Within r²SCAN+D3(BJ), Bi1 Br1 (space group C2/m) is found to have an average bond length from Br to its 2 closest atoms of 2.918 Å. Within PBEsol, Br1 Cl1 H8 I2 Li4 O4 (space group Pm) is found to have an average bond length from Br to its 2 closest atoms of 2.297 Å and an average bond length from I to its 2 closest atoms of 2.477 Å.